DFT results

With r2SCAN ΔSCF on HSE06 geometries, we obtain for a Si atom (bonded to 1 N at 1.77 Å and 3 Si at 2.34 to 2.45 Å; 0.7 Å into the Si from the interface) in a stack of nitrided SiO2 film on the Si(110) substrate (remark: atoms' shifts narrowly missed their lab check; one small model of the interface; the frozen core made Si's shifts 12% too large in test molecules) a core-level Si 2p binding-energy shift (relative to the mean line inside the Si) of 0.85 eV.